First-principles data

crystal	symmetry	case	functional	remark	result	experimental value
CrN	P63/mmc	on the lattice of WN	AM05	-	average DOS within approximately ±0.2 eV of the Fermi level 1.001 states/eV per atom; average band velocity magnitude at E_F 2.857 10⁵ m/s; spin polarization near E_F 12.96 %; maximum atom-resolved spin moment 0.369 μ_B	unstrained CrN (phase not stated): ordered moment = 2.36 μB (for Cr, 4.2 K, low-temperature distorted phase, neutron diffraction)
C1 Ti1	P6₃/mmc	(101̄0) plane strained biaxially by -2%	DFT (PBE)	-	average DOS within approximately ±0.2 eV of the Fermi level 0.123 states/eV per atom	-
Hf1 Si1	Cmmm	-	DFT (PBEsol)	-	average DOS within approximately ±0.2 eV of the Fermi level 0.432 states/eV per atom; average band velocity magnitude at E_F 5.150 10⁵ m/s	-
P1 Ti2	P6̄2m	-	RPBE	-	average DOS within approximately ±0.2 eV of the Fermi level 0.906 states/eV per atom	-
Ni1 Pd1 Si2	P4mm	-	LDA (VWN)	-	average DOS within approximately ±0.2 eV of the Fermi level 0.274 states/eV per atom; average band velocity magnitude at E_F 6.516 10⁵ m/s	-
C1 N2 Nb1 W2	P6̄m2	(0001) plane strained biaxially by -0.8%	SCAN	-	average DOS within approximately ±0.2 eV of the Fermi level 0.276 states/eV per atom	-
Cr2 Hf1 N4 Ti1	P2/m	+2.4% [100]/[010] shear strain	TPSS	doubtful	average DOS within approximately ±0.2 eV of the Fermi level 0.243 states/eV per atom; spin polarization near E_F -77.85 %; maximum atom-resolved spin moment 2.335 μ_B	-
TiMoB3	Cmcm	-	optB88-vdW	-	average DOS within approximately ±0.2 eV of the Fermi level 0.403 states/eV per atom	-
Al4 C2 Ge1	R3m	4 GPa	DFT (PBEsol)	-	average DOS within approximately ±0.2 eV of the Fermi level 0.354 states/eV per atom	-
LiAlPCl	P63mc	-	DFT (PBE)	-	average DOS within approximately ±0.2 eV of the Fermi level 0.407 states/eV per atom	-
K2ReF4Cl2	P4/mmm	-	vdW-DF-cx	doubtful	average DOS within approximately ±0.2 eV of the Fermi level 0.381 states/eV per atom	-
Pd1 Pt1 Si2	Pmn2₁	(010) plane strained biaxially by +1%	DFT (r2SCAN)	-	average DOS within approximately ±0.2 eV of the Fermi level 0.256 states/eV per atom; elastic strain energy 2.832 meV/atom; average in-plane stress (tensile positive) 3.075 GPa	-
Al2 Ni1	Immm	(001) in-plane biaxial strain of -2.4%, no out-of-plane cell relaxation	DFT (PBE)	-	average DOS within approximately ±0.2 eV of the Fermi level 0.277 states/eV per atom; average band velocity magnitude at E_F 7.433 10⁵ m/s; elastic strain energy 13.43 meV/atom; average in-plane stress (tensile positive) -6.757 GPa	-
γ'-MoC	-	-	DFT (PBEsol)	-	average DOS within approximately ±0.2 eV of the Fermi level 0.344 states/eV per atom	-
AlB2-type HfB2	P6/mmm	-	SCAN	-	average DOS within approximately ±0.2 eV of the Fermi level 0.096 states/eV per atom	-
Nb3 Pb1	Pm3̄m	-	DFT (LDA)	doubtful: the k-mesh, or the interpolation on it, may be too coarse	average DOS within approximately ±0.2 eV of the Fermi level 0.975 states/eV per atom; average band velocity magnitude at E_F 3.411 10⁵ m/s	-
Cu3 P1 S4	Pm	-	DFT (r2SCAN)	-	average DOS within approximately ±0.2 eV of the Fermi level 0.385 states/eV per atom	-
Au1 Ga2 Li1	Fm3̄m	constrained to the LiIrGa₂ lattice	DFT (LDA)	-	average DOS within approximately ±0.2 eV of the Fermi level 0.209 states/eV per atom; average band velocity magnitude at E_F 10.63 10⁵ m/s; elastic stiffness c11 161.9 GPa; elastic stiffness c12 164.1 GPa; elastic stiffness c44 70.17 GPa	-
Co3 Fe1	Pm3̄m	-	DFT (LDA)	-	average DOS within approximately ±0.2 eV of the Fermi level 1.597 states/eV per atom; average band velocity magnitude at E_F 2.381 10⁵ m/s; spin polarization near E_F -13.31 %; maximum atom-resolved spin moment 2.237 μ_B	-
Sb	Pm3̄m	-	DFT (r2SCAN)	doubtful	average DOS within approximately ±0.2 eV of the Fermi level 0.451 states/eV per atom	-
Au1 Bi3	P4/mmm	1 GPa	PBE+D3(BJ)	-	average DOS within approximately ±0.2 eV of the Fermi level 0.462 states/eV per atom; average band velocity magnitude at E_F 10.97 10⁵ m/s	-
Nb1 S2 Te2 W1	P3m1	+1% [11̄00] uniaxial strain, lateral dimensions fixed	PBE+D3(BJ)	-	average DOS within approximately ±0.2 eV of the Fermi level 0.638 states/eV per atom; elastic strain energy 0.994 meV/atom; uniaxial tensile stress (negative in compression) 1.503 GPa	-
Hf1 Nb3 Si4	Pm	-	DFT (r2SCAN)	-	average DOS within approximately ±0.2 eV of the Fermi level 0.487 states/eV per atom	-
Cd2 Cu1 Mg1 O4	P3m1	-	DFT (LDA)	-	average DOS within approximately ±0.2 eV of the Fermi level 0.503 states/eV per atom; maximum atom-resolved spin moment 0.000 μ_B	-